kesterite Ag₂ZnGeSe₄ by r²SCAN => nearest-neighbour Ge–Se distance 2.38 angstrom, nearest-neighbour Zn–Se distance 2.45 angstrom, nearest-neighbour Ag–Se distance 2.63 angstrom
MgSc2S4 [Fd-3m], interstitial S by r2SCAN with HSE06 band edges => (2+/1+) charge transition level above the VBM 0.37 eV, (2+/1+) charge transition level below the CBM 2.26 eV, (1+/0) charge transition level above the VBM 0.51 eV, (1+/0) charge transition level below the CBM 2.13 eV, (0/2-) charge transition level above the VBM 2.61 eV, (0/2-) charge transition level below the CBM 0.02 eV
SrGa2O4 [Ama2], (010) surface, ending in Sr2O2 over Ga2O2, from the bulk band edges by r²SCAN => electron affinity (EA) 2.24 eV
monoclinic HfO₂ [P2₁/c], N(O)-Fᵢ associate by r²SCAN (remark: N_O–F_i(+3) can rearrange into a lower defect; the host may rearrange around N_O–F_i(+3); N_O–F_i(+2) can rearrange into a lower defect; the host may rearrange around N_O–F_i(+2); N_O–F_i can rearrange into a lower defect) => (3+/2+) charge transition level above the VBM 0.80 eV
(110) CdGeAsP surface [Cc], half a plane of As termination above Cd and P, from the bulk band edges by HSE06 => electron affinity (EA) 3.84 eV
Si [Fd3̄m], diffusion of the B(Si)-V(Si) complex, diamond-cubic, charge state 0, unpaired electrons: 1 by r²SCAN => barrier to long-range migration in three dimensions 2.48 eV, highest transition-state energy among solute hops 2.48 eV
hexagonal La2O3 [P-3m1], Si on La's site next to Sr on La's site by PBE0 => metastable (1-/2-) charge transition level above the VBM 4.10 eV
HgCd2SeS2 [Cmc21], La on Hg's site, in the growth that favours it most by r2SCAN+rVV10 with HSE06 band edges => charge-state +1 formation energy (EF at the VB maximum) 0.06 eV, charge-state 0 formation energy (EF at the VB maximum) 1.44 eV, charge-state -1 formation energy (EF at the VB maximum) 3.45 eV
2H-WSe₂ [P6₃/mmc], N(Se)-O(Se) associate by HSE06 => defect magnetic moment μ in the q = 0 state 1 Bohr magnetons, defect magnetic moment μ in the q = -1 state 0 Bohr magnetons
Ba₃Al₄O₉ [P1̄], Alᵢ defect, defect formation energy minimized over growth conditions by r2SCAN with HSE06 band edges (remark: further charges may be stable) => charge-state +3 formation energy (EF at the VB maximum) -6.92 eV, charge-state +2 formation energy (EF at the VB maximum) -4.72 eV, charge-state +1 formation energy (EF at the VB maximum) -1.54 eV
(101) chalcopyrite CdSnAs₂ surface [I4̄2d], half a plane of Cd termination above As and Cd and, on the other side, half a plane of Cd termination above As and Sn by r2SCAN+rVV10 => γ_avg 0.79 J/m2, mean tensile surface stress τ (in-plane average) 0.7 N/m
(001) Ba₂As surface [I4/mmm], half a plane of Ba termination above As by r2SCAN+rVV10 => shift of the outer Ba atoms toward the vacuum, relative to the slab midplane -0.27 angstrom
(100) Sc₅ZrIn₆ surface [Immm], Sc₅ZrIn₆ termination above Sc₅ZrIn₆ by r²SCAN => shift of the outer Sc atoms toward the vacuum, relative to the slab midplane 0.04 angstrom, shift of the outer In atoms toward the vacuum, relative to the slab midplane 0.04 angstrom, shift of the outer Zr atoms toward the vacuum, relative to the slab midplane -0.07 angstrom
(101) Eu₅Sn₃H surface [I4/mcm], half a plane of Eu termination above half a plane of SnH, half a plane of Eu, Sn and Eu by r²SCAN => isotropic surface stress f (tensile positive) 0.1 N/m
(011) YScO₃ surface [Ibca], O termination above YO, from the bulk band edges by HSE06 => electron affinity (EA) 0.57 eV
(100) FeGa₃ surface [P4₂/mnm], half a plane of Ga termination above FeGa₂, from the bulk band edges by HSE06 => valence band maximum below the vacuum level 4.71 eV